When a sheet of In4Ga2SeS5 is calculated with PBE (remark: doubtful), the IP is 6.11 eV. When a (010)-oriented slab of TiAl2 (≈12 Å thick, Al → Co substitution at the outermost Al sites) is calculated with PBE, the magnetic moment per atom is 0.04 Bohr magnetons per atom. When monoclinic ScInGe2O7 (space group C2, #5) is calculated with PBE, the hole effective mass (harmonic mean over directions) is 1.527 m_e, the shear modulus (VRH average) is 49.68 GPa, the Young's modulus (Voigt–Reuss–Hill average) is 132.7 GPa and the maximum zone-centre vibrational frequency of the computational cell is 928.4 cm⁻¹. We ran HSE06 on trigonal MnHgSeTe (space group P3m1, #156) (remark: not the ground state) and found that its magnetic moment per atom is 1.25 Bohr magnetons per atom. We ran HSE06@PBE on the (0001) surface of lonsdaleite (C) (space group P63/mmc, #194) (film thickness: 6.2 Å, termination: H) and found that its electron affinity is 0.73 eV. When a neutral missing tellurium atom (VTe) (site 2 of 3) in monoclinic In4Te5S (space group Cm, #8) (30-site supercell) is calculated with HSE06@PBE, the calculated widest DOS gap near the Fermi level EF is 1.228 eV and the calculated energy separation between the highest filled and lowest empty states is 1.228 eV. We ran SevenNet-0 (machine-learned potential) on a tetragonal CsO2(100) slab (t_film = 4.5 Å) and found that its surface energy is 0.16 J m⁻². We ran PBE+D3(BJ) on molybdenum-site chromium (CrMo) in trigonal WMoS3Se (space group P3m1, #156) (1 out of 4) (remark: doubtful) and found that its cell length a is 3.170 Å, its c lattice constant is 12.23 Å, its ⟨dNN⟩ (dopant site, 6-fold coordination) is 2.328 Å and its atomic volume change ΔΩ/Ω0 is -1.079 %.